Na₂UNpN₄ [P2/m]
functional: r²SCAN
maximum sphere-projected spin moment: 2.29 μB

LaNiSi [P63/mmc]
functional: r²SCAN
imaginary dielectric function ε_2 (interband only) at 0.5 eV: 51
imaginary dielectric function ε_2 (interband only) at 0.75 eV: 60
imaginary dielectric function ε_2 (interband only) at 1 eV: 35
imaginary dielectric function ε_2 (interband only) at 1.25 eV: 20
imaginary dielectric function ε_2 (interband only) at 1.5 eV: 16
imaginary dielectric function ε_2 (interband only) at 2 eV: 12

Ti₂NiGa₃ [Pmm2]
functional: r²SCAN
average volume per atom: 15 Å3/atom

Cs₂AgLuCl₆ [Fm3̄m]
functional: HSE
theoretical band gap: 5.2 eV